* beta-N4Si3 (P6_3/m, No. 176), O–Hf complex (O(i)–Hf(Si)): r²SCAN metastable transition level above valence band (0/-1) 1.81 eV, metastable transition level above valence band (-1/-2) 1.44 eV
* α-Al2O3 (R-3c, No. 167), O–Ge complex (O(i)–Ge(Al)): HSE06 metastable transition level above valence band (-2/-3) 6.01 eV, metastable transition level below conduction band (-2/-3) 2.10 eV
* Si2N2O (Cmc21), vacancy of Si next to interstitial H: HSE06 (remark: the host may rearrange around v_Si–H_i(0); the host may rearrange around v_Si–H_i(-1); v_Si–H_i(0) may not be converged) metastable transition level above valence band (0/-1) 1.99 eV, metastable transition level below conduction band (0/-1) 4.62 eV
* anatase O2Ti (I4_1/amd, No. 141), Y–N complex (Y(Ti)–N(O)): r²SCAN (remark: N_O–Y_Ti(+4) has rearranged away from the named sites; N_O–Y_Ti(+4) may not be converged; the host may rearrange around N_O–Y_Ti(+4)) metastable transition level above valence band (+5/+4) 0.05 eV, metastable transition level above valence band (+4/+3) 1.32 eV